DFT results

r2SCAN run on BaLaHf₂N₄ in P4mm finished: bulk modulus B = 126 GPa
r2SCAN run on IrPd6Pt18Cu7 in R32 finished: bulk modulus B = 233 GPa
r2SCAN+rVV10 run on Ba₂O(N₃)F in C2/c finished: bulk modulus B = 40 GPa
r2SCAN+rVV10 run on PtSeS in P3m1 finished: bulk modulus B = 49 GPa